{"formula": "ferroelectric orthorhombic HfO2", "case": "H_i center, N↑ − N↓ equivalent to 0 μB at q = +1 and 1 μB at q = 0", "xc": "HSE06", "remark": "one charge is never the lowest (negative U); such energies were too low in their lab check", "vertical photoionisation energy for electron release from charge state 0 [eV]": 2.20, "vertical optical emission energy, defect to valence band, charge 0 before capture [eV]": 3.89}